| Compound | Symmetry | Functional | Result |
|---|---|---|---|
| RhVO4 | P-1, no. 2 | r2SCAN | shear modulus 97 GPa |
| In2AlAs3 | Cmc21, no. 36 | r2SCAN+rVV10 | shear modulus 33 GPa; Young's modulus 84 GPa |
| V2CoH6 | Immm | r2SCAN | shear modulus 60 GPa; Young's modulus 155 GPa |
| CoAuO2 | R-3m, no. 166 | r2SCAN | shear modulus 74 GPa; Young's modulus 200 GPa |
| ZrFe4P2 | P42/mnm, no. 136 | r2SCAN | shear modulus 48 GPa; Young's modulus 130 GPa |
| oP10-CrB4 | - | r2SCAN | shear modulus 280 GPa; Young's modulus 632 GPa |
| Mg5MnV2O8 | Pm | r2SCAN+U | shear modulus 116 GPa; Young's modulus 284 GPa |
| Be2B6O11 | P1, no. 1 | r2SCAN | shear modulus 171 GPa; Young's modulus 421 GPa |